DFT results

wurtzite gallium nitride, F-Mg pair (F<sub>i</sub>–Mg<sub>Ga</sub>), charge -1, spin 1/2, about Cs symmetry, nucleus: Ga with 4 N at 1.89 to 1.96 Å, 1.89 Å from the atom with the most spin
functional: HSE06
C<sub>Q</sub>(⁶⁹Ga): 18.8 MHz
η<sub>EFG</sub>: 0.29
site spin magnetisation (Voronoi-cell integration): -0.002 electrons
s-orbital spin population in the atom's PAW sphere: -0.006 electrons
p-orbital spin population in the atom's PAW sphere: -0.009 electrons
d-projected spin magnetization within the atom's PAW sphere: 0.011 electrons